Task: estimate the r2SCAN+rVV10 result for cubic Ni$_{5}$Se$_{8}$ (311) (F$\bar{4}$3m, No. 216) (no spin).
Answer: surface energy 0.7 J/m²

Task: estimate the PBEsol result for hexagonal ScHf (20$\bar{2}$3) (P$\bar{6}$m2, No. 187).
Answer: surface energy 1.7 J/m²

Q: What does RPBE give for the (0001) surface of ZnSnBiSb (R3m)?
A: The surface energy is 0.1 J/m².

Task: estimate the r2SCAN result for the (211) surface of Mg40CdZn7N32 (Imm2).
Answer: surface energy 1.5 J/m²